Calculated properties

4H-SiC, complex of Ga substituting for Si and P substituting for C, 4H host, defect with charge 0 and Cs point-group symmetry / RPBE at r2SCAN's lattice / ⟨d(P–Si)⟩ over 3 Si neighbors of the defect P 2.128 Å